Computed values

crystal  symmetry  system  functional  remark  result  experiment
amorphous In-Ga-Zn oxide (In:Ga:Zn = 1:3:6)  -  Zn atom (with a share of the trapped electrons; neighbours O at 2.00, 2.11 and 2.21 Å; nearest metal Zn at 2.50 Å; 1.53 Å from the defect) at an O vacancy (charge 0; the missing O was bonded to 1 Ga and 3 Zn; nearest metals Zn at 1.5 Å, Zn at 1.6 Å, Zn at 1.9 Å, Ga at 2.6 Å and Zn at 3.1 Å)  r2SCAN  a learned potential made the glass; includes a lasting rearrangement of the glass  change in atomic-sphere s occupancy Δn$_{s}$ (same atom, with the defect minus without) 0.11  -
clean (0001) facet of Ru  -  reaction AlMe2(OiPr) → AlMe(OiPr)* + Me* (AlMe2(OiPr) = isopropoxodimethylaluminium) at a full inhibitor layer of aniline (bound by aniline → C6H6N* + ½ H2; 1.9 per nm²), less one molecule per cell,, 1.57 nm² surface unit cell  r2SCAN+rVV10  not checked against measurements  ΔE, separated reactants → adsorbed products -2.66 eV  -
Gd/Ti co-doped o-HfO$_{2}$ (nonpolar Pbcn, 12.5 cation% Gd, 6.25 cation% Ti, 3.12% of O sites vacant for charge compensation)  -  zero external stress, random alloy modelled by one Hf$_{26}$Gd$_{4}$Ti$_{2}$O$_{62}$ SQS  r2SCAN  not checked against measurements  shortest axis of the pseudocubic unit cell 5.019 Å; second-longest pseudocubic lattice parameter 5.238 Å; longest pseudocubic lattice parameter 5.703 Å  -
bare Mo(110)  -  methanethiol adsorbed, 1.12 nm² cell  r2SCAN+rVV10  -  molecular adsorption energy, E(surface + molecule) − E(surface) − E(molecule) -1.80 eV  -
WSi2  I4/mmm  free-standing 1.26 nm diameter [100] nanowire, 30 atoms per repeat, as W10Si20  RPBE on rescaled r2SCAN geometries  this method missed its lab check on elements' work functions  work function Φ 4.52 eV  -
gas-phase dissociative ionization e⁻ + GaBr3(NHMe2) → GaBr3⁺ + HNMe2 + 2 e⁻  -  -  ωB97M-V//ωB97X-D3(BJ)  not checked against measurements  minimum energy thermochemically required for the reaction at 0 K 11.92 eV  -
clean RuAl(110) slab  -  Al atom (in AlCl2; bonded to 2 Cl, and to 2 Ru of the surface) of reacted AlCl3 (split into AlCl2 (on Ru) and Cl (on Al and Ru)), surface concentration Γ = 1.00 nm⁻²  RPBE ΔSCF on r2SCAN+rVV10 geometries  its lab check passed, but had no case like this; other products may be lower  binding energy offset of the aluminum 2p3/2 photoemission peak from the substrate's own peak 1.62 eV  -
orthorhombic Ni$_{2}$Si  Pnma, #62  (001) surface plane, outer planes as cut: Ni/Si/Ni/Ni at depths of 0.0/0.4/1.0/1.7 Å, axes: 5.0 × 3.7 × 7.0 Å  RPBE//rev-vdW-DF2  not checked against measurements  WF 4.36 eV  Ni2Si (Pnma): work function = 4.94 eV